First-principles data

With PBEsol, we obtain for Zn on Al's site at the 1/2⟨110⟩ 60° dislocation in Al (Fm-3m) (Burgers vector 1/2⟨110⟩, line along ⟨110⟩, glide plane (111), one defect per 8.5 Å of line) a distance from Zn to its nearest atom (at the core) of 2.66 Å, a Löwdin charge of Zn (at the core) of 1.24 e, a distance of its best site from the core's centre of 2.8 Å and an excess Voronoi volume of its best site in the clean core of -2.3 %.
With PBEsol, we obtain for Zn solute substituting for Pt at the edge dislocation with Burgers vector 1/2⟨110⟩ in Pt (Fm3̄m) (b = 1/2⟨110⟩, ξ ∥ ⟨112⟩, (111) glide plane, defect repeated periodically every 9.6 Å along the line) a distance from Zn to its nearest atom (in the bulk) of 2.74 Å and a Löwdin charge of Zn (in the bulk) of 1.01 e.
Calculations on Zn on Ga's site at the As core of the Lomer edge dislocation in GaAs (F-43m) (Burgers vector 1/2⟨110⟩, line along ⟨110⟩, glide plane (001), core structure: 5/7 ring, one defect per 16.0 Å of line) with r²SCAN (remark: the crystal between the cell's cores is strongly sheared) yield a distance from Zn to its nearest atom (at the core, charge -1) of 2.48 Å, a Löwdin charge of Zn (at the core, charge -1) of 1.20 e, a distance of its best site from the core's centre (charge -1) of 3.3 Å and an excess Voronoi volume of its best site in the clean core (charge -1) of 18.9 %.